Computed values

r2SCAN meta-GGA gives a Zn atom (bonded to 4 O; 3.57 Å from the defect) at an O vacancy (charge +2; the missing O was bonded to 1 In, 1 Ga and 1 Zn; nearest metals Ga at 2.1 Å, Zn at 2.1 Å, In at 2.5 Å, Ga at 3.0 Å and Zn at 3.4 Å) in InGaZnO₄ in the amorphous phase (remark: not checked against measurements; a learned potential made the glass; without the cell's charged background, about 0.2 eV higher per unit of positive charge; with the core hole its sign may differ) a Zn 1s XPS binding energy shift (initial-state approximation) referenced to the mean of all Zn sites in the defect-free film of 0.07 eV and an initial-state zinc 1s core-electron binding energy minus that of the same atom without the defect of 0.02 eV.